Computed values

According to transition-state theory on HSE06-D3(BJ)//r2SCAN+rVV10 with a ωB97M-V cluster correction, the etch step (*O)2SiF2 + H2O(g) → (*O)SiF2(OH) + *OH (H2O breaking the Si-O back bond; once the site has reacted with 1 HF) on α-cristobalite SiO<sub>2</sub>(101) at 4.9 NH<sub>2</sub>/nm² (simulation box with 1.63 nm² in-plane area) (remark: r2SCAN+rVV10 missed its lab check on barriers; the surface is metastable, as it has a lower form) has a base-10 logarithm of the reaction rate in s⁻¹ per unoccupied site, starting from the gaseous reactant at 1 Torr and 25 °C of -14.7, a base-10 logarithm of the reaction rate in s⁻¹ per unoccupied site, starting from the gaseous reactant at 1 Torr and 250 °C of -7.8, a base-10 logarithm of the reaction rate in s⁻¹ per unoccupied site, starting from the gaseous reactant at 1 Torr and 600 °C of -4.0, a log10 k (k in s⁻¹, reaction from the adsorbed state, 25 °C) of -11.3, a log10 k (k in s⁻¹, reaction from the adsorbed state, 250 °C) of -1.8 and a log10 k (k in s⁻¹, reaction from the adsorbed state, 600 °C) of 3.3.